First-principles data

We ran HSE06 hybrid DFT on UNbO4(OH)2 (Cm) and found that its computed E$_{gap}$ is 3.5 eV.
We ran r2SCAN meta-GGA on TiV$_2$MoC$_4$ (P3m1, trigonal) and found that its net magnetization is 0.0 μB per atom.
We ran r²SCAN+U on MnTcO$_3$ (R-3, rhombohedral) and found that its E$_f$ is -1.8 eV/atom.
We ran r²SCAN+U on Co2AsO3(AsO4) (P1) and found that its density ρ is 4.67 g/cm3.
We ran r²SCAN+U on Li$_5$Ni$_{13}$O$_{18}$ (C2/m, monoclinic) and found that its E$_f$ is -1.4 eV/atom.
We ran GGA-PBE on SiB$_2$O$_5$ (I-4, tetragonal) and found that its cell volume per atom is 25 Å³ per atom.
We ran r2SCAN meta-GGA on MgBe2S4 (Pnnm) and found that its computed E$_{gap}$ is 2.2 eV.
When AuCdSn (F-43m, cubic) is calculated with r2SCAN meta-GGA, the net magnetization is 0.0 μB per atom.
When ThSeS (P-62m, hexagonal) is calculated with r²SCAN+rVV10, the shear modulus is 48 GPa and the elastic modulus is 125 GPa.
We ran r²SCAN+rVV10 on Ca$_5$Mn$_3$O$_8$ (F222, orthorhombic) and found that its density ρ is 4.10 g/cm3, its energy relative to competing phases is 32 meV atom⁻¹ and its crystal binding energy relative to isolated atoms is 5.51 eV/atom.
When Sr3Ga2F8 (I4/mmm) is calculated with r²SCAN+rVV10, the cell volume per atom is 16 Å³ per atom.
When Pd$_3$Cu$_4$Be$_8$ (I4/mmm, tetragonal) is calculated with r2SCAN meta-GGA, the computed E$_{gap}$ is 0.0 eV.
We ran GGA-PBE on WO$_3$ (Pnma, orthorhombic) and found that its computed direct band gap is 1.64 eV. As measured, WO3 (P21/c) has a smallest direct gap of 3.5 eV (direct optical gap, photoelectrochemical).
We ran r²SCAN+U on KU2O6 (Fm-3m) (remark: the magnetic order is undecided) and found that its net magnetization is 0.1 μB per atom.
We ran HSE06 hybrid DFT on Ba$_4$InNbO$_8$ (P4/nmm, tetragonal) and found that its computed E$_{gap}$ is 4.2 eV.
We ran HSE06 hybrid DFT on CaAl2SiO6 (C2) and found that its computed E$_{gap}$ is 6.5 eV.